First-principles data

TaN in Fm-3m, freestanding 0.88 nm thick membrane with (100) surface orientation, made, 4-layer slab at 300 K, current in the [001] direction by PBEsol on rescaled r2SCAN geometries (remark: not checked against measurements) => G_ball/W (ΔEF = -0.2 eV) 14.3 G₀/nm, G_ball/W (ΔEF = -0.1 eV) 14.4 G₀/nm, G_ball/W (ΔEF = +0.1 eV) 14.7 G₀/nm, G_ball/W (ΔEF = +0.2 eV) 15.1 G₀/nm
amorphous GeS2 network, reaction S-S + HCl → S-Cl + H-S of one molecule with one S-S bond, at one typical 2.06 Å bond, attacked S bonded to 1 S and 1 Ge, leaving S bonded to 1 S and 1 Ge at 95° to the bond by r2SCAN on r2SCAN+rVV10 geometries (remark: barely checked against measurements; a learned potential made the glass; other bonds change too; probably about 0.2 eV too low, to judge by coupled cluster on molecules; the highest of 2 saddles) => energy of the transition state with respect to the separated reactants (free molecule and glass) 1.61 eV, activation energy relative to the molecule's lowest-energy state next to the bond 1.49 eV
H-Ge(110) surface with each top Ge atom singly terminated, etch step (*Ge)(*GeH)GeF2 + HF(g) + H2O(g) → (*GeH)GeF3 + *GeH + H2O(g) (HF breaking the Ge-Ge back bond, with H2O as the proton's relay; once the site has reacted with 1 HF), supercell cross-section 1.36 nm² by RPBE//r2SCAN+rVV10 (remark: r2SCAN+rVV10 missed its lab check on barriers; a higher saddle may lie on the way; other bonds change too) => Ea (from the adsorbed state) 4.78 eV, TS energy relative to isolated reactants 4.31 eV, ΔE‡_rev (adsorbed products → TS) 3.81 eV
Mo in Im-3m, C_i-H_i defect pair, supercell with 108 lattice sites by r2SCAN (remark: not checked against measurements; the interaction reaches far, so further shells and periodic images may matter; only an order of magnitude, with no vibrational entropy) => base-10 logarithm of the mass-action constant for pair formation at 100 °C (dilute solution, concentrations per host atom) 1.8, base-10 logarithm of the mass-action constant for pair formation at 400 °C (dilute solution, concentrations per host atom) 1.3